Simulation summary

The reaction SiMe3(NHSiMe3) → hmds* + H* (by N-H scission, opening one of the surface's Si-O bonds; SiMe3(NHSiMe3) = hexamethyldisilazane) on methylated a-SiO₂ representing SiOCH, with surface densities of 2.8 nm⁻² for Si-CH₃ and 1.4 nm⁻² for OH (surface cell area 1.45 nm²) was studied in ωB97M-V//r2SCAN+rVV10 (remark: r2SCAN+rVV10 missed its lab check on barriers; a higher saddle may lie on the way; one patch of a glass that a learned potential made; the saddle may be that of another motion; the slab may have a lower form), where its energy barrier with respect to the adsorbed state equals 1.97 eV and its apparent barrier (transition state vs. separated reactants) equals 0.97 eV.
Within HSE06-D3(BJ)//r2SCAN+rVV10, the etch step (*Si)2(*SiH)Si(OH) + H2O(g) → (*Si)(*SiH)Si(OH)2 + *SiH (H2O breaking the Si-Si back bond) on hydrogen-passivated Si(100)-2×1 surface with one hydrogen atom on each dimer atom (cell area 1.18 nm²) (remark: r2SCAN+rVV10 missed its lab check on barriers) is found to have a reaction barrier measured from the adsorbed initial state of 1.63 eV, an E(TS) − E(separated reactants) of 1.16 eV and a backward barrier of 1.35 eV.